Calculated properties

Q: What does r2SCAN meta-GGA give for an O atom (bonded to 1 In and 2 Ga; 2.74 Å from the defect) at an O vacancy holding two H (charge 0; as two H on metals; the missing O was bonded to 2 In, 1 Ga and 1 Zn; nearest metals Ga at 1.8 Å, In at 2.2 Å, In at 2.3 Å, Zn at 2.3 Å and In at 3.6 Å) in amorphous InGaZnO4 cooled from the melt at 270 K/ps (remark: not checked against measurements; a learned potential made the glass; with the core hole its sign may differ)?
A: The ΔEB(O 1s, initial state) with respect to the pristine-film O average is -0.30 eV and the initial-state contribution to the O 1s binding energy shift, referenced to the same atom with no defect present is 0.12 eV.